Hf2TiZrO8 (space group I-4), neutral Hf-on-Zr antisite, 48-atom cell, from the pure elements by MACE-MPA-0 (machine-learned potential) → E_f -0.59 eV
CaMgLa2 (space group P4/mmm), (110) surface, 8.5 Å film by DFT-PBEsol → surface formation energy 0.76 J/m^2
La₃ScCo₄Ge₂Si₂ (space group No. 107) by DFT-PBEsol (remark: doubtful: it relaxed to a cell whose proportions differ from the given one's by over 8%) → speed of sound (longitudinal, polycrystalline) 4.097 km s⁻¹, polycrystalline shear wave velocity 2.200 km s⁻¹, Debye temperature from elastic constants 276.7 K
MgCd₅Se₄Te₂ (space group No. 156), Cl replacing Se (Cl_{Se}) (site 3 of 4), substituted fraction x = 1/12 by DFT-PBEsol → substitution energy E_sub 0.44 eV